diamond cubic Si (space group Fd-3m), Mn_i defect, charge +2, spin 5/2, about Td symmetry, nucleus: Si with 4 Si at 2.36 to 2.43 Å and 1 Mn at 2.77 Å, 2.77 Å from the atom with the most spin, mean of 6 alike
functional: HSE06
remark: the isotropic part lacks core polarization
²⁹Si isotropic hyperfine coupling constant: -3.69 MHz
²⁹Si anisotropic HFCC A_aniso (A∥ = A_iso + 2A_aniso): -1.10 MHz